ScV3B8 [P6/mmm] | r2SCAN | imaginary part of the dielectric constant due to interband transitions at 3 eV 12 | imaginary part of the dielectric constant due to interband transitions at 5 eV 7.9